Computed values

rhombohedral Cs₃GaU₃S₈ (space group R3̄m) / r²SCAN+rVV10 / Js: 0.15 T
hexagonal CuSc₄N₃ (space group P6₃/mmc) / r²SCAN / Js: 0.13 T / DOS spin polarization at EF: 2 %
Pd8PtAu3 (space group P-1) / r²SCAN / Js: 0.14 T / DOS spin polarization at EF: -41 %
hexagonal V₄AuC₂Sb (space group P6̄m2) / r²SCAN / Js: 0.059 T / DOS spin polarization at EF: 15 %